DFT (PBEsol) run on interstitial O at the Σ7 (321)[-111] symmetric tilt grain boundary in CsCl-type NiAl, 0.92 nm² per solute atom (remark: not checked against measurements) finished: ΔW_sep per solute atom (Rice-Wang), as-cleaved solute site, negative for embrittlement = -1.00 eV
DFT (PBEsol) run on Sn at the Σ5 (210)[001] symmetric tilt grain boundary in fcc Ir, one solute atom per 0.83 nm² (remark: only its sign in r2SCAN was checked against measurements; the fracture surfaces are metastable) finished: change in ideal work of separation per segregant atom, Rice-Wang thermodynamic model, segregant at its most favourable site on either fracture surface (negative if embrittling) = -2.25 eV